I_S in free-standing monolayer 2H-WS$_{2}$ was studied in r²SCAN+rVV10 (remark: a lower bound, as the guest's own compounds aren't counted; not checked against measurements), where its neutral defect formation energy under W-rich conditions, with μ_I referenced to solid I equals 1.63 eV and its neutral defect formation energy under S-rich conditions, with μ_I referenced to solid I equals 2.90 eV.
Within HSE06, vanadium on Mo's site in free-standing monolayer MoS2 (2H) under 4% biaxial tension (remark: a hybrid suits the metal reservoir poorly; not checked against measurements) is found to have an E$_{f}$(q=0), references bcc V and bcc Mo of 0.06 eV.
an adatom of Bi on free-standing monolayer 2H-WSe2 was studied in r²SCAN+rVV10 (remark: not checked against measurements), where its E$_{f}$(q = 0), referenced to bulk Bi equals 2.26 eV.
Within r²SCAN+rVV10, vanadium on Mo's site in free-standing monolayer 2H-MoTe$_{2}$ (remark: not checked against measurements) is found to have an E$_{f}$(q=0), references bcc V and bcc Mo of 0.06 eV.